DFT results

Q: What does DFT (r2SCAN) give for Sc5Ge3 in P6_3/mcm, no. 193?
A: The absorption of a small sphere in water (400 to 700 nm) is 15 μm²/μm³ and the absorption of a small sphere in water (700 to 1350 nm) is 4.2 μm²/μm³.

Q: What does DFT (r2SCAN) give for Sc6Mg2ON in Fm-3m, no. 225?
A: The absorption of a small sphere in water (400 to 700 nm) is 17 μm²/μm³ and the absorption of a small sphere in water (700 to 1350 nm) is 5.9 μm²/μm³.